Simulation summary

At the r2SCAN level, MoNbO₈Ti₂ (C222, no. 21) (-4.5% biaxial strain in the (001) plane) shows a spin polarization near EF of 71.07 %, a largest atomic spin magnetic moment of 2.123 Bohr magnetons, an E(ε) − E(0) of 27.69 meV/atom and a mean in-plane stress σ∥ (positive = tensile) of -7.892 GPa.